First-principles data

SevenNet-0 (machine-learned potential) run on HfMn2As2 (space group I4/mmm) (remark: doubtful: it relaxed to a cell whose proportions differ from the given one's by over 8%) finished: lowest optical phonon at the zone centre (negative if imaginary) = 37.28 cm⁻¹
DFT-HSE06 run on ScPtCo2 (space group P4/mmm) finished: lowest optical phonon at the zone centre (negative if imaginary) = 130.2 cm⁻¹
PET-OMat-S (machine-learned potential) run on Nb3Ag (space group Pm-3n) finished: lowest optical phonon at the zone centre (negative if imaginary) = 82.26 cm⁻¹
PET-OMat-S (machine-learned potential) run on K4Ge4As2SbP (space group Cm) finished: lowest optical phonon at the zone centre (negative if imaginary) = 38.91 cm⁻¹
GFN1-xTB (tight binding) run on Ti3S5Se (space group R3) (remark: doubtful: it relaxed to a cell whose proportions differ from the given one's by over 8%) finished: lowest optical phonon at the zone centre (negative if imaginary) = 86.96 cm⁻¹
DFT-HSE06 run on V2Ru (space group P-3m1) finished: lowest optical phonon at the zone centre (negative if imaginary) = 212.5 cm⁻¹
PET-OMat-S (machine-learned potential) run on Zr2TaCu3 (space group P4/mmm) finished: lowest optical phonon at the zone centre (negative if imaginary) = 76.04 cm⁻¹
MACE-MPA-0 (machine-learned potential) run on BaMn2PAs (space group I4mm) finished: lowest optical phonon at the zone centre (negative if imaginary) = 97.74 cm⁻¹